At the RPBE on rescaled r²SCAN geometries level, the F interstitial (Fᵢ) in Ta₄N₃ (I4/mmm) (F₂ partial pressure of 1 bar, provided no compound precipitates) (remark: not checked against measurements) shows a log₁₀ ceq (dissolved F atoms per host atom, T = 100 °C) of -11.8, a log₁₀ ceq (dissolved F atoms per host atom, T = 400 °C) of -8.5 and a log₁₀ ceq (dissolved F atoms per host atom, T = 800 °C) of -6.9.
At the PBEsol on rescaled r²SCAN geometries level, interstitial F in Nb (Im-3m) (under 1 bar each of HF and H2, if no compound forms) (remark: not checked against measurements) shows a log₁₀ ceq (dissolved F atoms per host atom, T = 100 °C) of -17.8, a log₁₀ ceq (dissolved F atoms per host atom, T = 400 °C) of -11.6 and a log₁₀ ceq (dissolved F atoms per host atom, T = 800 °C) of -8.7.
At the PBEsol on rescaled r²SCAN geometries level, the F interstitial (Fᵢ) in NbN (P6̄m2) (HF and H₂ partial pressures of 1 bar each, compound formation neglected) (remark: not checked against measurements) shows a log₁₀ ceq (dissolved F atoms per host atom, T = 100 °C) of -55.6, a log₁₀ ceq (dissolved F atoms per host atom, T = 400 °C) of -33.3 and a log₁₀ ceq (dissolved F atoms per host atom, T = 800 °C) of -22.9.
According to r²SCAN+rVV10 on rescaled r²SCAN geometries, the F interstitial (Fᵢ) in TiC (Fm3̄m) (F on the C site with the host atom pushed off it, p(HF) = p(H₂) = 1 bar, assuming no compound formation) (remark: not checked against measurements) has a log₁₀ ceq (dissolved F atoms per host atom, T = 100 °C) of -29.1, a log₁₀ ceq (dissolved F atoms per host atom, T = 400 °C) of -17.9 and a log₁₀ ceq (dissolved F atoms per host atom, T = 800 °C) of -12.6.
At the r2SCAN level, the F interstitial (Fᵢ) in Ti₂CN (I4₁/amd) (host N forced off its site and replaced there by F, exposed to 1 bar F₂ gas, compound formation suppressed) (remark: not checked against measurements; the lowest interstitial has a host atom off its site, which may take a high barrier to reach; in the undisturbed crystal it would dissolve less, bind to vacancies much more strongly and perhaps move faster) shows a log₁₀ ceq (dissolved F atoms per host atom, T = 100 °C) of -18.8, a log₁₀ ceq (dissolved F atoms per host atom, T = 400 °C) of -12.2 and a log₁₀ ceq (dissolved F atoms per host atom, T = 800 °C) of -9.0.